[DFT (PBEsol)] ordered In₀.₅Ga₀.₅Bi (space group #115), (001)-oriented surface, t_film = 4.7 Å (remark: doubtful: the k-mesh, or the interpolation on it, may be too coarse): DOS within ~0.2 eV of E_F = 0.247 states/eV per atom